First-principles data

compound  space group  system  functional  result
Mg3Sc3Pd2Au  P-62m  -  DFT (r2SCAN)  density of states within about 0.2 eV of the Fermi energy 0.826 states/eV per atom
SnIn<sub>5</sub>  R32, No. 155  (10-10) surface plane, slab thickness = 6.6 Å  DFT-PBEsol  density of states within about 0.2 eV of the Fermi energy 0.485 states/eV per atom
AlIn<sub>2</sub>La<sub>6</sub>  P-62m, No. 189  -  hybrid DFT (HSE06)  density of states within about 0.2 eV of the Fermi energy 1.002 states/eV per atom
TaHfS2Se2  Cm  two-dimensional crystal, number of layers: 1  rVV10  density of states within about 0.2 eV of the Fermi energy 0.405 states/eV per atom
Ag<sub>2</sub>La<sub>2</sub>O<sub>5</sub>  C2/m, No. 12  (1 0 0) surface plane, slab thickness = 18.4 Å  DFT (r2SCAN)  density of states within about 0.2 eV of the Fermi energy 0.270 states/eV per atom
AgIrMoW  -  film with its surfaces parallel to the (001) planes, about 10 Å thick, orientation given in the ordered crystal's axes, with tantalum in place of the outermost molybdenum  HISS+SOC  density of states within about 0.2 eV of the Fermi energy 0.387 states/eV per atom
SnNi  P6<sub>3</sub>/mmc, No. 194  (11-20) surface plane, slab thickness = 13.7 Å  r2SCAN+rVV10  density of states within about 0.2 eV of the Fermi energy 0.530 states/eV per atom
Cr<sub>6</sub>Ta<sub>7</sub>  -  film with its surfaces parallel to the (10-11) planes, around 8 angstroms thick, outermost chromium swapped out for iron  DFT-PBEsol  density of states within about 0.2 eV of the Fermi energy 1.197 states/eV per atom; spin polarization near the Fermi level 1.12 %; maximum spin magnetic moment on a single atom 1.922 μB
La<sub>2</sub>C<sub>2</sub>O  -  film with its surfaces parallel to the (010) planes, about 9 Å thick, orientation given in the ordered crystal's axes, with boron in place of the outermost carbon  DFT-PBEsol  density of states within about 0.2 eV of the Fermi energy 0.321 states/eV per atom
Ru<sub>2</sub>WTa<sub>3</sub>  P4/mmm, No. 123  (1 0 1) surface plane, slab thickness = 9.0 Å  DFT-PBEsol  density of states within about 0.2 eV of the Fermi energy 0.860 states/eV per atom
ordered Ta<sub>0.8</sub>Nb<sub>0.2</sub>W  P4/mmm, No. 123  (1 0 1) surface plane, slab thickness = 9.4 Å  r2SCAN+SOC  density of states within about 0.2 eV of the Fermi energy 0.756 states/eV per atom
Al<sub>2</sub>Fe<sub>3</sub>Si  P6<sub>3</sub>/mmc, No. 194  (10-10) surface plane, slab thickness = 4.1 Å  DFT (r2SCAN)  density of states within about 0.2 eV of the Fermi energy 0.574 states/eV per atom; spin polarization near the Fermi level -56.28 %; maximum spin magnetic moment on a single atom 2.664 μB
Cu<sub>3</sub>AgCo<sub>3</sub>  R3m, No. 160  (11-20) surface plane, slab thickness = 6.4 Å  DFT (LDA)  density of states within about 0.2 eV of the Fermi energy 0.789 states/eV per atom; maximum spin magnetic moment on a single atom 1.824 μB
AgZn4  I4/mmm  (101) surface, 8.2 Å film  DFT-PBEsol  density of states within about 0.2 eV of the Fermi energy 0.367 states/eV per atom
Pt<sub>2</sub>Nb  Immm, No. 71  (1 1 0) surface plane, slab thickness = 4.6 Å  HISS  density of states within about 0.2 eV of the Fermi energy 0.418 states/eV per atom
TaAu2Cu  P4mm  (110) surface, 8.1 Å film  r2SCAN+SOC  density of states within about 0.2 eV of the Fermi energy 0.668 states/eV per atom